DFT results

We ran rMS-RPBEl on LaMg6Sc in P4/mmm and found that its electronic DOS in a window of about ±0.4 eV centered on the Fermi energy is 0.532 states/eV per atom.
When La2Pd3Sn4Ti in C222 is calculated with DFT-PBEsol, the electronic DOS in a window of about ±0.4 eV centered on the Fermi energy is 0.567 states/eV per atom.
When the point defect Sb_Bi in BiGe2Y2 in P4/mbm (1 out of 6) is calculated with MS0, the electronic DOS in a window of about ±0.4 eV centered on the Fermi energy is 0.520 states/eV per atom.
When the neutral point defect V_Ag in Ag2CuMg4 in R-3m (28-atom host supercell) is calculated with AM05, the electronic DOS in a window of about ±0.4 eV centered on the Fermi energy is 0.341 states/eV per atom.
We ran rMS-RPBEl on a neutral Hf-on-Ni antisite in HfPtNi4 in F-43m (24-atom cell) and found that its electronic DOS in a window of about ±0.4 eV centered on the Fermi energy is 0.839 states/eV per atom.
When Al3Co5Si6Zn in C2/m (dopants close together) is calculated with DFT-HSE06, the electronic DOS in a window of about ±0.4 eV centered on the Fermi energy is 0.172 states/eV per atom.
When the point defect Cr_Ta in HfS6TaZr in P3m1 (1 out of 4) is calculated with rVV10, the electronic DOS in a window of about ±0.4 eV centered on the Fermi energy is 0.262 states/eV per atom, the degree of spin polarisation around EF is 0.89 % and the maximum local spin moment is 2.746 μ_B.
We ran vdW-DF on Nb substituting for Zr in ZrTiSe4 in P2/m (1 in 4) and found that its electronic DOS in a window of about ±0.4 eV centered on the Fermi energy is 0.410 states/eV per atom.